DFT results

* AsMg2N3 in Cmc2_1: PBEsol electron band mass 0.27 m_0
* Ga2Se2Zn in R-3m: HSE06 (remark: doubtful: it relaxed to a cell whose proportions differ from the given one's by over 8%) electron band mass 0.17 m_0
* CsRbCaCl4 in I4mm: MS2 electron band mass 0.46 m_0
* ordered Mg1.5Cd0.5BeTe3 in Cm: TPSS electron band mass 0.18 m_0
* AlReSn in P4/nmm: r2SCAN (remark: doubtful: the gap is so narrow that the bands may be inverted) electron band mass 0.49 m_0
* Cs3La3Te2S4 in P1: r2SCAN (remark: doubtful) electron band mass 0.75 m_0
* RbZnP in P-6m2: r2SCAN electron band mass 0.18 m_0
* AgBO2 in C2/c: r2SCAN+D3(BJ) electron band mass 0.69 m_0
* Cs2PdS2 in Immm: r2SCAN (remark: doubtful) electron band mass 1.43 m_0
* AgAuC2N2S2 in Pmn2_1: PBEsol electron band mass 0.84 m_0
* TaNbO2I6 in Cm: HSE06+D3(BJ) (remark: doubtful) electron band mass 3.54 m_0
* half-Heusler GeIrTa: rSCAN electron band mass 0.28 m_0